DFT results

Si on the O site in 3R delafossite CuYO₂ (site fraction 1/14) was studied in r2SCAN+rVV10, where its total magnetic moment per cell equals 2 μ_B and its largest on-site spin moment equals 0.362 μ_B.